Simulation summary

Q: What does HSE06 give for a-HfO2/a-InGaZn4O7 interface with a nearby oxygen vacancy (interface 2, depth 6.6 Å into a-InGaZn4O7, CN(Ga) = 1, CN(In) = 1, CN(Zn) = 2) (remark: one site in one model; one charge is only metastable; the glass itself may hold the carrier; a lower structure may be missing; this method missed its lab check; includes rebonding)?
A: The ΔQ (+2/0) is 20.9 amu^½ Å.